the formation of [TeO2(C2H4NO2)2(OH)]⁻ and 2 H2O from [TeO(C2H4NO2)(OH)4]⁻ and C2H5NO2 in water (ligand, in any protonation state: glycinate) was studied in r2SCAN-D4/SMD//B3LYP-D4 with 12 explicit outer waters (remark: not checked against measurements, and ωB97M-V/SMD's mean absolute error on binding constants is 2.5 log units), where its log10 equilibrium constant (25 °C) equals -5.9.
the gas-phase reaction Cu(iPr-amd) + Cl → Cu(CH3CH(CH3)NC(CH2)NCH(CH3)CH3) + HCl (iPr-amd: N,N'-diisopropylacetamidinate) was studied in r2SCAN-D4//ωB97X-D3(BJ) (remark: the same calculation in ωB97M-V missed its lab check on activation energies; the saddle lies below the separated products; a lower saddle may exist), where its enthalpic barrier at 298 K from infinitely separated reactants along the doublet reaction path equals -66.1 kJ/mol.